| Compound | System | Method | Remark | 298 K reaction enthalpy [eV] |
|---|---|---|---|---|
| reaction Co(tmeda)Cl2(g) + 4/7 N2O(g) → Co(s) + 6/7 tmeda(g) + 2/7 HCN(g) + 4/7 CO(g) + 4/7 N2(g) + 2 HCl(g) | tmeda: tetramethylethylenediamine | ωB97M(2) with measured sublimation enthalpies | the same calculation in ωB97M-V missed its lab check | 0.86 |